First-principles data

r2SCAN on r2SCAN+rVV10 geometries gives a surface Al atom (bonded to 3 O, and to Cl of the adsorbate; 0.4 Å above the adsorbate-free surface's top heavy atom; one of 3 alike) beside reacted NbCl5 (split into Cl4Nb (on Al and O) and Cl (on Al)) on pristine (0001) facet of α-phase Al2O3 (coverage 0.73 × 10¹⁴ cm⁻²) (remark: other products may be lower) a Bader atomic charge q(Al) in the electronic ground state of 2.46 e, a Bader charge on core-ionised Al, counting the hole's positive charge of 2.88 e and a spread of initial-state Al 2p3/2 binding-energy shifts over like sites (maximum minus minimum) of 0.21 eV.
DFT-r2SCAN predicts that interstitial O in wurtzite AlN [P63mc] (charge -2) has a ⟨q_Bader⟩ over 2 Al atoms at 4.1 Å from the defect centre of 2.39 e.
r2SCAN on r2SCAN+rVV10 geometries gives a surface Al atom (bonded to 6 Ni and 4 Al, and to O of the adsorbate; 0.1 Å above the adsorbate-free surface's top heavy atom; one of 2 alike) beside adsorbed atomic O on clean (110)-oriented NiAl surface (coverage 1.08 × 10¹⁴ cm⁻²) a Bader atomic charge q(Al) in the electronic ground state of 1.82 e and a Bader charge on core-ionised Al, counting the hole's positive charge of 0.67 e.